Simulation summary

[LDA] orthorhombic In₅Al₂Sb₇ (space group Imm2), neutral Sb vacancy (site 2 of 4), supercell size: 28 atoms, reference: pure elements (remark: doubtful: it includes the strain energy of another functional's geometry): formation energy = 3.18 eV